First-principles data

PBE run on CsGeBr2Cl (010) surface in Cm, thickness t = 12.0 Å finished: ionization energy = 5.86 eV
PBEsol run on CuPt-ordered In2AsSb (11-20) surface, thickness t = 6.7 Å finished: ionization energy = 4.76 eV
PBEsol+D3(BJ) run on cadmium chloride (CdCl2) in R-3m, nanosheet, 5 ML finished: ionization energy = 7.91 eV
rev-vdW-DF2 run on BAs in P63/mmc, sheet, 4 layers finished: ionization energy = 5.15 eV